DFT results

NiP2O7 [P21], at 600 K; r2SCAN+U; κ_lat 2.6 W/(m·K); monoisotopic lattice thermal conductivity 2.6 W/(m·K); phonon thermal conductivity for a grain size of 100 nm 2.3 W/(m·K); lattice component of thermal diffusivity 0.85 mm²/s; isochoric volumetric heat capacity 3.11 MJ/(m³ K); anharmonic phonon linewidth as a percentage of phonon frequency (weighted by heat capacity) 3.4
barium iridium oxide (Ba4Ir2O9) [P-3m1]; r2SCAN meta-GGA; ΔHf -2.1 eV/atom